With HSE06 on r²SCAN geometries, we obtain for an H atom (neighbours In at 1.73 Å (which has 4 O); nearest O at 2.42 and 2.49 Å) at interstitial H (charge -1; as H on metal; nearest metals In at 1.7 Å, Ga at 2.4 Å, In at 2.6 Å, In at 3.1 Å and In at 3.2 Å) in amorphous InGaZnO4 (a-InGaZnO4) (remark: such values missed their lab check, which had only other elements; a learned potential made the glass; usually not the lowest form at this charge) a ²H C_Q of 0.065 MHz and an EFG asymmetry parameter η of 0.10.